Simulation summary

formula	system	functional	remark	segregation energy from its most stable site in bulk Ir (negative if bound) [eV]
S diffusion along the coincidence interface of Ir(111) with bcc Ta(110)	heterointerface cell of 6:5 surface cells at 19.5°, Ta lattice strained to fit by 0.8% and -1.3%	DFT (PBEsol)	the same calculation in r2SCAN missed its lab check; an idealized interface; metastable, as the host can rebuild around the defect; the defect probably lies lower away from the interface	-1.55
diffusive transport of chlorine along the Σ3[1$\bar{1}$0](111) symmetric tilt GB in iridium (fcc)	-	RPBE	the same calculation in r2SCAN missed its lab check	-0.56
H diffusion along the coincidence interface of Ir(111) with two sheets of graphene	commensurate 13:16 surface cells, θ = 13.9°, ε(graphene) = -0.5%, -0.5%	RPBE+D4	the same calculation in r2SCAN missed its lab check; an idealized interface	-1.33
P transport along the coincidence interface of Ir(111) with SiO$_{2}$(0001) (α-quartz, O-terminated)	periodic interface cell with 13:4 surface cells, 13.9° between the lattices, SiO$_{2}$ strain -0.4% × -0.4%	RPBE	the same calculation in r2SCAN missed its lab check; an idealized interface; metastable, as the host can rebuild around the defect	-3.41
Cl diffusion along the Ir(111)/Ti-terminated TiN(111) coincidence interface	periodic interface cell with 16:13 surface cells, 13.9° between the lattices, TiN strain 0.8% × 0.8%	RPBE	the same calculation in r2SCAN missed its lab check; an idealized interface	-2.08